Pt4Cu3CaO12 [Im-3, #204] was studied in DFT-r2SCAN, where its formation energy from the elements equals -0.93 eV/atom.
K2Mn3V2O11C [P63/m, #176] (calculated at 600 K) was studied in r2SCAN+U, where its median mean free path of heat-carrying phonons equals 7.3 nm, its median group velocity of heat-carrying phonons equals 2.8 km s⁻¹ and its median lifetime of the phonons responsible for heat conduction equals 2.4 ps.